Computed values

1. Cd3SSe2 (P3m1), +1.2% [0001] uniaxial strain: PBEsol computed smallest direct gap 0.541 eV